DFT results

SiO₂(101) (α-cristobalite, single SiOH: 4.9 nm⁻²), surface O atom (bonded to Si, and to Si of the adsorbate; level with the adsorbate-free surface's top heavy atom) beside the adsorbed product of the step O-SiMe2(NMe2)* + HCOOH → O-SiMe2(O2CH)* + HNMe2 (earlier: SiMe2(NMe2)2 binds at O-H and loses NMe2 as HNMe2), coverage 0.61 per nm² by r2SCAN ΔSCF on r2SCAN+rVV10 geometries (remark: its lab check passed, but had no case like this; the product may have lower forms) => oxygen 1s ionisation energy referred to the adsorbate-free surface's vacuum level after calibration against a single measured line 538.02 eV, XPS chemical shift of O 1s from the substrate component 0.04 eV, initial-state O 1s chemical shift referenced to the substrate signal 0.03 eV, core-hole screening contribution to the O 1s BE shift relative to the substrate signal 0.01 eV